Calculated properties

a-InGaZnO4 (cooling rate 3 K/ps), O vacancy holding one H (charge +1); DFT (r2SCAN) (remark: not checked against measurements; a learned potential made the glass; without the cell's charged background, about 0.2 eV higher per unit of positive charge; with the core hole its sign may differ; some sites include a lasting rearrangement of the glass); initial-state O 1s binding-energy shift (averaged over the O within 4 Å of the defect, relative to the same atoms without it, mean over 21 sites) 0.09 eV; initial-state O 1s binding-energy shift (averaged over the O within 4 Å of the defect, relative to the same atoms without it, lowest of 21 sites) -0.07 eV; initial-state O 1s binding-energy shift (averaged over the O within 4 Å of the defect, relative to the same atoms without it, highest of 21 sites) 0.27 eV